DFT results

Within r²SCAN, PdIn2 in No. 225 is found to have an unscreened free-carrier plasma energy ħω_p of 8.20 eV, a lowest volume plasmon energy Ep of 11.90 eV, a plasmonic figure of merit −ε′/ε″ at 633 nm of 1.3, a solar-weighted absorptance of an optically thick sample of 22 %, a luminous transmittance T_lum for a 10 nm thin film of 36 % and a mean imaginary part of the interband dielectric function from 800 to 2500 nm of 18.